First-principles data

With LAK on r²SCAN geometries, we obtain for an In atom (bonded to 6 O at 2.11 to 2.23 Å) in In-Ga-O in the amorphous phase (In:Ga at. ratio 1:5) (defect-free, quenched sample 3) (remark: such values missed their lab check, which had only other elements; a learned potential made the glass) a quadrupole coupling C_Q of ¹¹⁵In of -70 MHz.
Calculations on an In atom (bonded to 6 O; 2.65 Å from the defect) at interstitial H (charge +1; as a hydroxyl; nearest metals In at 2.5 Å, In at 2.6 Å, In at 2.6 Å, In at 3.0 Å and In at 3.4 Å) in amorphous In2O3 with HSE06 on r²SCAN geometries (remark: such values missed their lab check, which had only other elements; a learned potential made the glass) yield a quadrupole coupling C_Q of ¹¹⁵In of -125 MHz.
Calculations on an In atom (bonded to 6 O; 2.60 Å from the defect) at interstitial H (charge +1; as a hydroxyl; nearest metals In at 2.5 Å, In at 2.6 Å, In at 2.6 Å, In at 2.7 Å and In at 3.2 Å) in amorphous InGaZnO_x (In/Ga/Zn molar ratio 10/1/1) with LAK on r²SCAN geometries (remark: such values missed their lab check, which had only other elements; a learned potential made the glass; the sign means little, as η is near 1) yield a quadrupole coupling C_Q of ¹¹⁵In of 67 MHz.
With LAK on r²SCAN geometries, we obtain for an In atom (bonded to 5 O; 2.94 Å from the defect) at interstitial H (charge -1; as H on metal; nearest metals In at 1.9 Å, In at 2.5 Å, In at 2.5 Å, Zn at 2.5 Å and Ga at 2.7 Å) in amorphous InGaZnO_x (In/Ga/Zn molar ratio 2/1/3) (remark: such values missed their lab check, which had only other elements; a learned potential made the glass; usually not the lowest form at this charge) a quadrupole coupling C_Q of ¹¹⁵In of 396 MHz.
Calculations on an In atom (bonded to 6 O at 2.15 to 2.48 Å) in In-Zn-O in the amorphous phase (In:Zn at. ratio 1:2) (defect-free, quenched sample 5) with LAK on r²SCAN geometries (remark: such values missed their lab check, which had only other elements; a learned potential made the glass) yield a quadrupole coupling C_Q of ¹¹⁵In of 249 MHz.
With HSE06 on r²SCAN geometries, we obtain for an In atom (bonded to 6 O; 3.04 Å from the defect) at interstitial H (charge +1; as a hydroxyl; nearest metals Ga at 2.5 Å, In at 2.6 Å, In at 2.9 Å, In at 3.0 Å and In at 3.1 Å) in amorphous In-Ga oxide (In:Ga = 3:1) (remark: such values missed their lab check, which had only other elements; a learned potential made the glass) a quadrupole coupling C_Q of ¹¹⁵In of -324 MHz.
With LAK on r²SCAN geometries, we obtain for an In atom (neighbours O at 2.12, 2.13, 2.14, 2.16, 2.19 and 2.24 Å; nearest metal Zn at 3.05 Å; 2.8 Å from the defect) at interstitial H (charge +1; as a hydroxyl; nearest metals Ga at 2.3 Å, In at 2.5 Å, Zn at 2.5 Å, In at 2.8 Å and In at 3.4 Å) in amorphous InGaZnO4 (a-InGaZnO4) (remark: such values missed their lab check, which had only other elements; a learned potential made the glass; includes a lasting rearrangement of the glass) a quadrupole coupling C_Q of ¹¹⁵In of -53 MHz and a field-gradient asymmetry η of 0.64.
With HSE06 on r²SCAN geometries, we obtain for an In atom (neighbours O at 2.07, 2.07, 2.11, 2.19 and 2.22 Å; nearest metal Zn at 3.06 Å; 2.64 Å from the defect) at interstitial H (charge +1; as a hydroxyl; nearest metals In at 2.6 Å, Ga at 2.7 Å, In at 2.7 Å, In at 2.8 Å and In at 2.8 Å) in amorphous In-Ga-Zn oxide (In:Ga:Zn = 3:1:1) (remark: such values missed their lab check, which had only other elements; a learned potential made the glass) a quadrupole coupling C_Q of ¹¹⁵In of -190 MHz and a field-gradient asymmetry η of 0.20.